{"formula": "Co2AuAgSn4", "sg": "C2/m", "xc": "PBEsol", "volume per atom [A^3/atom]": 19.0}
{"formula": "Hf7C3", "sg": "R-3m, No. 166", "case": "Sc dopant on a Hf site (Sc_Hf) (site 2 of 4), 1 in every 28 substituted", "xc": "PBEsol", "ΔE_sub [eV]": 0.88}
{"formula": "manganese monoboride", "sg": "I41/amd, No. 141", "case": "vanadium dopant on a Mn site, 1 in every 16 substituted", "xc": "PBEsol", "mean density of states in a window of roughly ±0.4 eV centred on EF [states/eV per atom]": 0.742, "spin polarisation in the vicinity of the Fermi level [%]": 25.97, "net spin magnetization integrated over the cell [μ_B]": 20.7, "highest spin moment of any atom [μ_B]": 1.558}
{"formula": "SrNi2TeO6", "sg": "R3", "case": "neutral Cu interstitial, 40-atom cell", "xc": "r2SCAN+rVV10", "net spin magnetization integrated over the cell [μ_B]": 1, "highest spin moment of any atom [μ_B]": 1.611}
{"formula": "LaNiO6At", "sg": "P312, No. 149", "case": "neutral H interstitial defect (H_i), 27-atom simulation cell", "xc": "SCAN0", "remark": "doubtful", "theoretical maximum bandgap in the neighbourhood of the Fermi energy [eV]": 1.920}
{"formula": "GaPbIO6(11-20) surface", "sg": "P312, No. 149", "case": "7.8 Å thick", "xc": "optPBE-vdW", "theoretical direct band gap [eV]": 2.100}
{"formula": "RhGa4(101) surface", "sg": "P-421c, No. 114", "case": "7.9 Å thick", "xc": "PBEsol", "remark": "doubtful: the cells may differ in a second way, such as a distortion that only some of them made, so their differences needn't come from the stated change", "E_surf [J/m^2]": 0.60}
{"formula": "β-MoSi2", "sg": "P6222", "case": "Pb substituting for Si, 1 in 18", "xc": "MN15-L", "theoretical energy gap between occupied and unoccupied states [eV]": 0.025}
{"formula": "ZrRhAs", "sg": "F-43m, No. 216", "xc": "mBJ", "theoretical maximum bandgap in the neighbourhood of the Fermi energy [eV]": 1.386, "theoretical energy gap between occupied and unoccupied states [eV]": 1.386}
{"formula": "InGa5Bi6", "sg": "C2/m, No. 12", "xc": "PBEsol", "remark": "doubtful", "mean density of states in a window of roughly ±0.4 eV centred on EF [states/eV per atom]": 0.457}
{"formula": "Fe2MnGeN", "sg": "I4/mcm, No. 140", "xc": "MACE-MPA-0 (machine-learned potential)", "remark": "not the ground state; without LO-TO splitting", "top zone-centre optical mode [cm⁻¹]": 408}
{"formula": "Mg3IrCu", "sg": "Cmcm", "xc": "optB86b-vdW", "remark": "doubtful: it includes the strain energy of another functional's geometry", "E_form [eV atom⁻¹]": -0.22}